At the rev-vdW-DF2//r2SCAN+rVV10 level, the reaction Mo(NMe2)3* + H2 → MoH(NMe2)2* + HNMe2 on O-Mo(NMe2)3* on amorphous SiO2 (4.1 OH nm⁻²) formed from Mo(NMe2)4 and O-H* by HNMe2 elimination (1.45 nm² supercell) (remark: not checked against measurements; one patch of a glass that a learned potential made; the slab has a lower form) shows a final-state energy with products adsorbed, relative to reactants at infinite separation of 0.23 eV.
At the optB88-vdW//rev-vdW-DF2 level, the reaction CH3OH* + O* → CH3O* + OH* on the Mo(321) surface (remark: not checked against measurements) shows a reaction energy relative to isolated adsorbed species, without coadsorbate interactions of -1.00 eV.